Simulation summary

1. Pt5SSe4Te5 (No. 156), substitutional Br impurity at the Se site (Br_Se) (site 4 of 4), on 1 of 12 sublattice sites: SOGGA11 (remark: doubtful: it includes the strain energy of another functional's geometry) ΔE_sub 1.23 eV
2. Ba4Se2IBr (No. 10), substitutional Te impurity at the Se site (Te_Se) (site 2 of 2), on 1 of 8 sublattice sites: r2SCAN+D3(BJ)-ATM ΔE_sub 0.75 eV